First-principles data

Crystal & Space group & System & Theory & Remark & Result \\
\hline
isolated germanium adatom on an unsupported 2H-MoSe₂ monolayer & - & - & r2SCAN+rVV10 & - & equilibrium charge state at midgap 0.00 e \\
c-Si & - & Cd(Si), total magnetic moment 1 μB for q = -1 and 0 μB for q = -2 & r2SCAN & such values missed their lab check & lattice relaxation energy in charge state -1, starting from the relaxed structure of charge state -2 0.06 eV; electron–phonon coupling strength (Huang–Rhys factor) in charge state -1, from the geometry of charge state -2 2.7; ħω_eff, charge state q = -1, along the -1/-2 configuration coordinate 21 meV; lattice relaxation energy in charge state -2, starting from the relaxed structure of charge state -1 0.08 eV; electron–phonon coupling strength (Huang–Rhys factor) in charge state -2, from the geometry of charge state -1 3.4; ħω_eff, charge state q = -2, along the -1/-2 configuration coordinate 23 meV \\
atomic Cl adsorbed on Co/Si-terminated CoSi(100) precovered with 2.6 acac per nm² & - & 1.56 nm² cell, acac: acetylacetonate & rev-vdW-DF2 & this method missed its lab check on clean surfaces & chemisorption or physisorption energy (negative if bound) -3.32 eV \\
ordered Hf₀.₅Zr₀.₅O₂ & Pc & (Al(Hf)–Ga(Hf)) defect complex, polar orthorhombic phase, Hf and Zr in alternate (001) planes, charge -2, atom: Al with 6 O at 1.86 to 2.16 Å, part of the defect & r2SCAN & - & ground-state Bader charge of Al 2.53 e \\
non-crystalline In–Ga–Zn oxide with [In]:[Ga]:[Zn] = 1:4:1 & - & Ga atom (bonded to 5 O; to 6 O without the defect; 2.40 Å from the defect) at an O vacancy (charge +2; the missing O was bonded to 1 In, 2 Ga and 1 Zn; nearest metals Ga at 1.9 Å, Zn at 2.2 Å, In at 2.3 Å, Ga at 2.4 Å and Ga at 3.5 Å) & HSE06 on r2SCAN geometries & such values missed their lab check; a learned potential made the glass; includes a lasting rearrangement of the glass & gallium-71 quadrupolar coupling C_Q 16.7 MHz \\
(Zn, Nb) co-doped BaTiO₃ perovskite (1 Zn and 2 Nb on Ti sites per 8 f.u.) & - & zero-stress geometry with Cm symmetry, lowest-energy atomic arrangement found, axes chosen so that a_pc ≤ b_pc ≤ c_pc & PBEsol on r2SCAN+rVV10 geometries & not checked against measurements & avg. O Born effective charge (BEC, aa component) -2.97 e; site-averaged b-axis Born effective charge of oxygen -2.89 e; average dynamical effective charge of oxygen in the c direction -2.89 e \\
isolated Ag adatom on Rh(111) under 3% biaxial tensile strain & - & - & transition-state theory on RPBE with PBEsol's prefactor & not checked against measurements; the program warned about an electronic state; only a scale, as the barrier is under 3 kT & Γ_hop per path in the easiest direction at 25 °C 7.2e+10 s⁻¹; Γ_hop per path in the easiest direction at 100 °C 1.3e+11 s⁻¹; Γ_hop per path in the easiest direction at 250 °C 2.5e+11 s⁻¹; Γ_hop per path in the easiest direction at 400 °C 3.7e+11 s⁻¹ \\
elementary step SiHCl₃* → SiCl₃* + H* on the Ir-precovered (19.1 per nm²) Si-terminated IrSi(011) surface, axes b < a < c & - & lateral cell area: 1.57 nm² & harmonic transition-state theory on optB88-vdW//rev-vdW-DF2 & the same calculation in rev-vdW-DF2 missed its lab check on clean surfaces' barriers; the surface itself rearranges; it may split as it lands; may be too fast, as any rise to the separated fragments isn't counted; further bonds break past the saddle & log10 of the forward rate constant in s⁻¹ at 200 °C 9.3; log10 of the forward rate constant in s⁻¹ at 300 °C 9.9; log10 of the forward rate constant in s⁻¹ at 400 °C 10.2 \\
non-crystalline In–Ga–Zn oxide with [In]:[Ga]:[Zn] = 3:1:2 & - & O atom (neighbours Zn at 1.92 Å (which has 4 O), In at 2.03 Å (5 O), In at 2.11 Å (6 O)), quenched sample no. 6, free of defects, convolved with a 1 eV broadening function, energies calibrated on the observed peak of ZnO & LAK with a full core hole on r2SCAN geometries & such values missed their lab check; a learned potential made the glass & O K-edge XANES onset energy at σ = 0.25 Mb 531.43 eV; spectral centroid E_c of the oxygen K-edge absorption in the range 528 to 548 eV 538.12 eV; O K-edge XANES peak energy (peak 1 of 3) 533.7 eV; hν at the 2nd of 3 O K-edge absorption maxima 536.2 eV; O K-edge XANES peak position (peak 3 of 3) 546.5 eV \\
diamond (C) & - & (Be(C)–Be(C)) defect complex, charge +1, spin 1/2, about Cs symmetry, nucleus: Be with 3 C at 1.80 to 1.86 Å and 1 Be at 1.84 Å, part of the defect, 1.8 Å from the atom with the most spin & HSE06 & - & l = 1 component of the spin population in the atom's PAW sphere 0.056 electrons \\
bare GaN(10-10) & - & N atom (in C2H6N; bonded to 2 C, and to Ga of the surface) of reacted SiH(NMe2)3 (split into C4H13N2Si (on Ga and N) and C2H6N (on Ga)), coverage 1.01 per nm² & PBEsol ΔSCF on r2SCAN+rVV10 geometries & not checked against measurements; other products may be lower & N 1s binding energy shift with respect to N bound to 2 C and one Si in gaseous tris(dimethylamino)silane -1.11 eV \\
hydroxylated monoclinic ZrO₂(1̄11) with 4.5 bridging OH per nm² & - & ordered monolayer of the silanetriol C18H40O3Si (O-H* + R-Si(OH)3 → O-Si(OH)2R* + H2O, R = octadecyl) & rev-vdW-DF2 & this kind of calculation missed its lab check; the silanes aren't cross-linked; at one density or more, includes a rearrangement of the surface; at one density or more, protons moved, so the layer isn't quite the equation's product & surface coverage giving the lowest energy per molecule, out of 2.25 and 4.51 2.25 molecules/nm² \\
a-GaZnO (Ga:Zn = 1:1) & - & Ga atom (bonded to 4 O; to 5 O without the defect; 3.81 Å from the defect) at an O vacancy (charge 0; the missing O was bonded to 4 Zn; nearest metals Zn at 1.8 Å, Zn at 1.8 Å, Zn at 1.9 Å, Zn at 3.0 Å and Ga at 3.3 Å) & r2SCAN & not checked against measurements; a learned potential made the glass; with the core hole its sign may differ & initial-state Ga 1s core-level shift (CLS) from the mean Ga binding energy in the defect-free film 0.02 eV; Ga 1s binding energy shift in the initial-state approximation, relative to the same atom without the defect 0.16 eV \\
Pca2₁ ZrO₂ with an uncompensated oxygen-vacancy concentration of 3.12% of the O sublattice & - & (111) film, -2% biaxial strain, Zr₃₂O₆₂ supercell, uniform switching with O crossing the cation planes via Pbcm & PBEsol & the same calculation in r2SCAN+rVV10 missed its lab check; real films switch at far lower fields & intrinsic switching field from the maximum slope of the energy path, forward 11.5 MV/cm; ideal coercive field from the steepest point of the switching energy profile, backward 11.8 MV/cm \\
PtAl₂ & Fm3̄m & C1 structure, uniaxially strained normal to (100) with the lateral cell frozen & PBEsol & - & true tensile stress at 1.2% strain 2.14 GPa; true tensile stress at 3% strain 5.09 GPa; true tensile stress at 6% strain 9.45 GPa; true tensile stress at 9% strain 13.2 GPa; true tensile stress at 12% strain 16.4 GPa; true tensile stress at 15% strain 19.1 GPa \\
gaseous P(CF3)2 & - & name: bis(trifluoromethyl)phosphorus & binary-encounter-Bethe (BEB) theory on G0W0 levels//ωB97X-D3(BJ) & not checked against measurements & electron-impact ionisation rate coefficient for Maxwellian electrons at kT = 2 eV 8.1e-17 m³/s; electron-impact ionisation rate coefficient for Maxwellian electrons at kT = 3 eV 9.1e-16 m³/s; electron-impact ionisation rate coefficient for Maxwellian electrons at kT = 5 eV 8.1e-15 m³/s; electron-impact ionisation rate coefficient for Maxwellian electrons at kT = 10 eV 5.7e-14 m³/s \\